r2SCAN on r2SCAN+rVV10 geometries predicts that a t-HfO2 (100) slab in vacuum (P42/nmc, 8 cation layers) (indexed on a 3.6 × 3.6 × 5.2 Å cell, with 3 × (O replaced by 2 F) on each face per 37 Å² cell) (remark: not checked against measurements; it may have no barrier to the lower form; rough, as the bare film leaves this phase; only metastable) has an energy change from the bare film (per O replaced by 2 F, taking up HF and giving off H2O, negative if favorable) of -1.753 eV.
harmonic transition-state theory on RPBE//rev-vdW-DF2 predicts that splitting of chemisorbed SiBr3I into adsorbed SiBr3 and an iodine adatom on Si-terminated TaSi2(10-12) has a log10 of the reaction probability per collision from the gas (300 °C) of -10.5.